Computed values

SrBeSbH in P3m1
functional: r²SCAN+rVV10
volume: 19 Å³/atom